Computed values

formula; symmetry; theory; result; experimental value
BaUTeO6; P-31c; r2SCAN meta-GGA; "nearest neighbours (U–O) 2.10 Å; nearest neighbours (Te–O) 2.16 Å; nearest neighbours (Ba–O) 2.73 Å"; -
TlLuBeF6; P21/m; r2SCAN meta-GGA; volume 13 Å³ per atom; -
GaTi3VSe8; R3m; r2SCAN meta-GGA; "nearest neighbours (Ga–Se) 2.43 Å; nearest neighbours (Ti–Se) 2.46 Å; nearest neighbours (V–Se) 2.53 Å"; -
α-ZnP2O6; -; r2SCAN meta-GGA; formation energy -2.2 eV per atom; ZnP2O6 (phase not stated): formation enthalpy = -497.9 kcal/mol (single crystal, 298.15 K)